Simulation summary

With HISS, we obtain for a (110)-oriented surface of MgLaCuZn (space group F-43m) (12.2 Å film) a calculated energy band gap of 0.00 eV.
With HISS, we obtain for a (100)-oriented surface of Rb5Au3O2 (space group Pbam) (14.6 Å film) a calculated energy band gap of 2.08 eV.
With TM, we obtain for a (10-10)-oriented surface of PtCu2 (space group P-3m1) (6.9 Å film) a calculated energy band gap of 0.00 eV.
With DFT-PBEsol, we obtain for Zr8Cu2FeNi (space group P422) a calculated energy band gap of 0.00 eV.
Calculations on Ga5Sb3Se3 (space group Pmm2) with HSE12s yield a calculated energy band gap of 0.85 eV.
Calculations on Sc5Co4Cu (space group P4/mmm) with HISS yield a calculated energy band gap of 0.00 eV.
Calculations on a (100)-oriented surface of YGeS (space group I4/mmm) (3.7 Å film) with HISS yield a calculated energy band gap of 0.00 eV.
With HSE06+D3(BJ), we obtain for a sheet of WV3Se8 (space group Cm) (1 layer) (remark: doubtful) a calculated energy band gap of 0.40 eV.
With hybrid DFT (HSE06), we obtain for the (100) surface of TiMo (space group Pmmn) (6.6 Å film) a calculated energy band gap of 0.00 eV.
With DFT-PBEsol, we obtain for TaW3Mo2 (space group P4/mmm) a calculated energy band gap of 0.00 eV.
With hybrid DFT (HSE06), we obtain for the (11-20) surface of LiGeBiTe3 (space group P3m1) (6.4 Å film) a calculated energy band gap of 1.01 eV.
With DFT-PBEsol, we obtain for a (010)-oriented surface of TiTaAl2C4 (space group C2/m) (4.6 Å film) a calculated energy band gap of 0.00 eV.
With hybrid DFT (HSE06), we obtain for SrPd3Cu2 (space group P6/mmm) a calculated energy band gap of 0.00 eV.
With r2SCAN+SOC, we obtain for a (10-11)-oriented surface of Pd4Ag (space group R-3m) (4.8 Å film) a calculated energy band gap of 0.00 eV.
With hybrid DFT (HSE06), we obtain for a (001) film of WMoIrAg (about 10 Å thick (on the ordered crystal's own axes), with Ru for the outermost Mo) a calculated energy band gap of 0.00 eV.
Calculations on a (10-11)-oriented surface of quartz-type GeO2 (10.3 Å film) with HISS yield a calculated energy band gap of 3.30 eV. In the lab, bulk GeO2 (hexagonal, quartz type, P3121) shows a band gap of 6.6 eV.